First-principles data

* zinc- and silicon-codoped wurtzite GaN, with 8.33% and 8.33% of cation sites occupied, respectively, (0001) film at +2% biaxial strain, one quasi-random Ga40Zn4Si4N48 cell, single domain: DFT-PBEsol (remark: not checked against measurements) elastic stiffness coefficient c11 (Voigt notation) 305 GPa, elastic stiffness coefficient c12 (Voigt notation) 98 GPa, elastic stiffness coefficient c13 (Voigt notation) 87 GPa, elastic stiffness coefficient c33 (Voigt notation) 335 GPa, elastic stiffness coefficient c44 (Voigt notation) 92 GPa
* polar o-ZrO$_{2}$ with 3.12% of the cations replaced by Be and 1.56% of the O sites left vacant as compensation, (001) film at +2% biaxial strain, one quasi-random Zr31BeO63 cell, single domain, axis 1 the long one and 3 along the polarization as counted from fluorite: DFT (LDA) (remark: not checked against measurements) elastic stiffness coefficient c11 (Voigt notation) 288 GPa, elastic stiffness coefficient c22 (Voigt notation) 345 GPa, elastic stiffness coefficient c33 (Voigt notation) 314 GPa, elastic stiffness coefficient c23 (Voigt notation) 104 GPa, elastic stiffness coefficient c13 (Voigt notation) 94 GPa, elastic stiffness coefficient c12 (Voigt notation) 99 GPa
* wurtzite Al0.75Sc0.25N with Si on 6.25% of the cation sites and compensating vacancies on 2.08% of the cation sites, (0001) film at +1% biaxial strain, one quasi-random Al32Sc12Si3N48 cell, single domain: DFT (LDA) (remark: not checked against measurements) elastic stiffness coefficient c11 (Voigt notation) 309 GPa, elastic stiffness coefficient c12 (Voigt notation) 141 GPa, elastic stiffness coefficient c13 (Voigt notation) 123 GPa, elastic stiffness coefficient c33 (Voigt notation) 197 GPa, elastic stiffness coefficient c44 (Voigt notation) 104 GPa
* magnesium- and zirconium-codoped wurtzite AlN, with 16.7% and 16.7% of cation sites occupied, respectively, (0001) film at -3% biaxial strain, one quasi-random Al32Mg8Zr8N48 cell, single domain: r²SCAN+rVV10 (remark: not checked against measurements) elastic stiffness coefficient c11 (Voigt notation) 332 GPa, elastic stiffness coefficient c12 (Voigt notation) 162 GPa, elastic stiffness coefficient c13 (Voigt notation) 124 GPa, elastic stiffness coefficient c33 (Voigt notation) 310 GPa, elastic stiffness coefficient c44 (Voigt notation) 77 GPa